Calculated properties

At the DFT (PBEsol) level, hexagonal AlB2 [P6/mmm] shows a computed band gap of 0.0 eV.
According to DD-r2SCANH, orthorhombic ScAlO3 [Pna2_1] has a computed band gap of 7.8 eV.
According to hybrid DFT (HSE06), Ba6Gd2Te3O18 [R-3m] has a computed band gap of 4.7 eV.
At the DFT (r2SCAN) level, orthorhombic K4NaCo12Te12 [Cmmm] shows a computed band gap of 0.0 eV.
According to DFT (r2SCAN), orthorhombic YHF2 [Pnma] has a computed band gap of 4.7 eV.
According to hybrid DFT (HSE06), monoclinic SmS2 [C2/m] (remark: 4f levels left out) has a computed band gap of 2.8 eV.
At the DFT (r2SCAN) level, rhombohedral CaCu4P2 [R-3m] shows a computed band gap of 0.0 eV.
At the hybrid DFT (HSE06) level, InGaS2 [P63mc] shows a computed band gap of 1.9 eV.
According to r2SCAN+rVV10, ScTh2O2S3 [I4/mmm] has a computed band gap of 0.0 eV.
At the r2SCAN+rVV10 level, monoclinic Nd(OH)2F [P2_1/m] (remark: 4f levels left out) shows a computed band gap of 5.1 eV.
At the DFT (r2SCAN) level, BaWO3F2 [P21] shows a computed band gap of 4.0 eV.
According to DFT (r2SCAN), half-Heusler MnPtSn [F-43m] has a computed band gap of 0.0 eV.
According to r2SCAN+rVV10, tetragonal Mg2Zn2Te3I2 [I-4m2] has a computed band gap of 2.5 eV.
According to DFT (r2SCAN), tetragonal NiSc4N3 [P4/nmm] has a computed band gap of 0.0 eV.
According to hybrid DFT (HSE06), tetragonal Ba2SiSb4 [I-42d] has a computed band gap of 0.5 eV.
At the DFT (r2SCAN) level, tetragonal YHfZr4GeNbO16 [P-42m] shows a computed band gap of 4.2 eV.